DFT results

Q: What does DFT (r2SCAN) give for Ir substituting for Ta in LuTaO4 in P2/c (1 in 4)?
A: The total spin magnetic moment of the cell is 2 Bohr magnetons and the maximum site-projected spin moment is 1.140 Bohr magnetons.

Q: What does r2SCAN+rVV10 give for Ir substituting for Co (next to 2 Co, 5 Cu and 5 Ni) in CoNiCu2 in Cm (1 in 6) (remark: doubtful)?
A: The total spin magnetic moment of the cell is 13.17 Bohr magnetons.

Task: estimate the DFT (PBEsol) result for a neutral Be vacancy in wurtzite BeO in P63mc (36-atom cell).
Answer: total spin magnetic moment of the cell 2 Bohr magnetons and maximum site-projected spin moment 0.289 Bohr magnetons

Task: estimate the optB88-vdW result for a C atom occupying a N lattice site in Ge₃N₄ in I4̄3d, no. 220 (1 in 16).
Answer: total spin magnetic moment of the cell 1 Bohr magnetons and maximum site-projected spin moment 0.368 Bohr magnetons

Task: estimate the DFT-LDA result for Se substituting for N (site 6 of 6) in In2GaAl3N6 in P3m1 (16.7% Se) (remark: doubtful).
Answer: total spin magnetic moment of the cell 0.120 Bohr magnetons and maximum site-projected spin moment 0.074 Bohr magnetons

Task: estimate the DFT-LDA result for a neutral W-on-Mg antisite in Sr2MgWO6 in I4/m (40-atom cell) (remark: doubtful: the moment doesn't fit the electron count, so bands are partly filled on this k-mesh).
Answer: total spin magnetic moment of the cell 1.233 Bohr magnetons and maximum site-projected spin moment 0.303 Bohr magnetons

Q: What does PBE+U give for a vanadium atom occupying a Ti lattice site in BaO₃Ti in Pm3̄m, no. 221 (25% V)?
A: The total spin magnetic moment of the cell is 1 Bohr magnetons and the maximum site-projected spin moment is 0.802 Bohr magnetons.

Task: estimate the BLYP+D3(BJ) result for Sn substituting for Sb in hexagonal Na3Sb in P63/mmc (1 in 6).
Answer: total spin magnetic moment of the cell 0.972 Bohr magnetons and maximum site-projected spin moment 0.401 Bohr magnetons